Sc<sub>3</sub>PtNi<sub>2</sub> (110) surface (P4/mmm), d<sub>slab</sub> = 9.0 Å / HSE06 / density of states within about 0.2 eV of the Fermi level: 0.398 states/eV per atom
Cs<sub>2</sub>TaBr<sub>6</sub> (110) surface (Fm-3m), d<sub>slab</sub> = 11.3 Å / r2SCAN+SOC / density of states within about 0.2 eV of the Fermi level: 1.050 states/eV per atom
ScPd<sub>2</sub>Sn, (10-10) surface slab, ≈12-Å-thick layer, indices in the ordered crystal's lattice basis / GGA-PBEsol / density of states within about 0.2 eV of the Fermi level: 0.532 states/eV per atom
Nb2CN (Cmc21), (110) surface, 4.1 Å film / r²SCAN / density of states within about 0.2 eV of the Fermi level: 0.591 states/eV per atom
PdBiTe (P213), (001) surface, 10.0 Å film / vdW-DF3-opt1 / density of states within about 0.2 eV of the Fermi level: 0.454 states/eV per atom
CaMgLa<sub>2</sub> (110) surface (P4mm), d<sub>slab</sub> = 10.4 Å / r²SCAN / density of states within about 0.2 eV of the Fermi level: 1.193 states/eV per atom
Ga<sub>4</sub>NP<sub>2</sub>Sb (P3m1) / BLYP / density of states within about 0.2 eV of the Fermi level: 0.115 states/eV per atom
Fe<sub>2</sub>CoB<sub>2</sub> (101) surface (P4/mbm), d<sub>slab</sub> = 7.6 Å / HSE06 / density of states within about 0.2 eV of the Fermi level: 0.192 states/eV per atom / spin polarisation near the Fermi level: 9.87 % / largest spin moment on one atom: 3.017 μB
PbMn<sub>2</sub>O<sub>6</sub> (11-20) surface (P-31m), d<sub>slab</sub> = 7.4 Å / LDA (remark: not the ground state) / density of states within about 0.2 eV of the Fermi level: 0.350 states/eV per atom / spin polarisation near the Fermi level: -10.47 % / largest spin moment on one atom: 2.447 μB
La<sub>6</sub>NiSn<sub>2</sub> (111) surface (Fm-3m), d<sub>slab</sub> = 5.9 Å / GGA-PBEsol / density of states within about 0.2 eV of the Fermi level: 1.388 states/eV per atom
Fe<sub>2</sub>Hf<sub>3</sub>Si<sub>4</sub> (010) surface (C2/m), d<sub>slab</sub> = 3.9 Å / HSE06 / density of states within about 0.2 eV of the Fermi level: 0.196 states/eV per atom / spin polarisation near the Fermi level: 23.61 % / largest spin moment on one atom: 2.774 μB
Sc3SeS2 (Immm), (001) surface, 22.2 Å film / GGA-PBEsol / density of states within about 0.2 eV of the Fermi level: 0.605 states/eV per atom